{"compound": "SrCa2O3", "space_group": "P-3m1", "system": "(10-10) slab, thickness t = 12.0 Å", "method": "DFT-HSE06", "VBM depth below vacuum [eV]": 3.46}
{"compound": "InAl2NAs2", "space_group": "P3m1", "system": "(11-20) surface, 7.7 Å film", "method": "TASK", "VBM depth below vacuum [eV]": 5.54}
{"compound": "Pb2CdSeTe2", "space_group": "P3m1", "system": "(11-20) slab, thickness t = 6.6 Å", "method": "HISS", "VBM depth below vacuum [eV]": 5.37}
{"compound": "ordered GaTe0.5Se0.5", "system": "neutral V_{Te} defect in a sheet, cell size N_atoms = 32", "method": "HISS", "remark": "doubtful", "VBM depth below vacuum [eV]": 5.86}
{"compound": "NiAs-type BaO", "system": "(10-10) slab, thickness t = 13.0 Å", "method": "HISS", "VBM depth below vacuum [eV]": 2.78, "lab value": "BaO (Fm-3m): ionisation energy = 5 eV (photoemission threshold)"}
{"compound": "SrAl2Te4", "system": "thin film exposing the (100) face, roughly 12 angstroms thick, using the ordered phase's crystallographic axes", "method": "DFT-r2SCAN", "VBM depth below vacuum [eV]": 5.83}
{"compound": "Na3LaCl6", "space_group": "R-3", "system": "(10-10) surface, 8.1 Å film", "method": "HSE12s", "VBM depth below vacuum [eV]": 7.95}
{"compound": "Re2SSe2Te", "space_group": "P-1", "system": "sheet, 2 layers", "method": "rVV10", "VBM depth below vacuum [eV]": 5.14}
{"compound": "MgLa2O4", "space_group": "Cmce", "system": "(1 1 0) slab, thickness t = 12.5 Å", "method": "WC", "VBM depth below vacuum [eV]": 4.56}
{"compound": "RaAg2SiSe4", "space_group": "I222", "system": "(001) surface, 8.4 Å film", "method": "HLE16", "VBM depth below vacuum [eV]": 6.42}
{"compound": "CdGeN2", "space_group": "Pna2_1", "system": "(0 1 0) slab, thickness t = 3.4 Å", "method": "DFT-r2SCAN", "VBM depth below vacuum [eV]": 5.75}
{"compound": "Pb3SeTe2", "space_group": "Immm", "system": "(0 0 1) slab, thickness t = 13.4 Å", "method": "DFT-r2SCAN", "VBM depth below vacuum [eV]": 4.76}